crystal, case, method, remark, "EFS^seg, bulk IrAl substitutional site to IrAl fracture surface (negative if bound) [eV]"
P substituting for Al at the metastable form of the coincidence interface of IrAl(110) with O-terminated α-quartz SiO2(0001), "area per solute 1.27 nm², supercell with 10:6 surface cells, rotation angle 0°, in-plane strains in SiO₂ of 1.4% and -0.6%", DFT-r2SCAN, "not checked against measurements; an idealized interface, with no sites tried inside the SiO2; the partner has distorted; the clean interface may be only metastable; the host has moments that may be an artifact; the conductor would break within itself first; the fracture surfaces are metastable; the bare oxygen-rich face may have a lower form", -5.12